Simulation summary

When Sn6 Ta1 V5 (space group Immm, orthorhombic) is calculated with PET-MAD-S 1.6 (machine-learned potential), the shear modulus (Hill average) is 66.79 GPa, the Young's modulus (Hill average) is 163.4 GPa, the highest zone-centre vibration of the computed cell is 332.5 cm⁻¹, the energy of mixing from VSn and TaSn in the P6/mmm structure is 14.54 meV/atom, the Poisson's ratio (Hill average) is 0.223 and the longitudinal speed of sound in a polycrystal is 4.903 km/s.
When Lu2Sn2O7 (space group Fd-3m) is calculated with DFT (r2SCAN), the lowest optical phonon at the zone centre (negative if imaginary) is 52.40 cm⁻¹, the mean electronic relative permittivity is 4.061, the long-wavelength refractive index (mean over directions) is 2.015 and the birefringence (extraordinary less ordinary index) is 0.000.
We ran DFT (PBEsol) on Al1 Pt6 Zr1 (space group P4/mmm, tetragonal) and found that its volume is 15.3 Å³/atom.
We ran hybrid DFT (HSE06) on Ta2ZrVN4 (space group P4mm) (remark: not the ground state; doubtful) and found that its computed band gap is 0.00 eV.
When Ba1 Se4 Sn2 Sr1 (space group P2/m, monoclinic) is calculated with RPA@r2SCAN, the formation energy is -1.32 eV/atom.
We ran DFT (r2SCAN) on Cu2SO (space group Fmmm) and found that its density of states within about 0.4 eV of the Fermi level is 0.468 states/eV per atom.
When Hf3 In1 N1 (space group Pm-3m, cubic) (at the lattice parameters of Ti3InN) is calculated with hybrid DFT (HSE06), the computed band gap is 0.00 eV.
We ran rVV10 on Mn1 Ni1 Pd1 S6 (space group P312, trigonal) (remark: not the ground state; doubtful: it relaxed to a cell whose proportions differ from the given one's by over 8%) and found that its formation energy is -0.45 eV/atom.
When BiTaO4 (bismuth orthotantalate) (space group Cm, monoclinic) is calculated with DFT (r2SCAN), the formation energy is -2.34 eV/atom.
We ran DFT (r2SCAN) on MgCd2BeTe4 (space group Pm) and found that its lowest optical phonon at the zone centre (negative if imaginary) is 27.45 cm⁻¹, its mean electronic relative permittivity is 6.574 and its long-wavelength refractive index (mean over directions) is 2.564.
When Cu1 Zn2 Zr1 (space group F-43m, cubic) is calculated with DFT (PBEsol) (remark: without LO-TO splitting), the highest zone-center phonon is 226 cm-1.
We ran PBEsol on HSE06 bands with spin–orbit coupling on YScIn2N4 (space group P4mm) (-2% uniaxial strain along [001]) and found that its electron mobility at 300 K (along the stress) is 0.001 cm²/(V s), its hole mobility at 300 K (mean over directions) is 60.77 cm²/(V s) and its hole mobility at 300 K (across the stress, on average) is 42.06 cm²/(V s).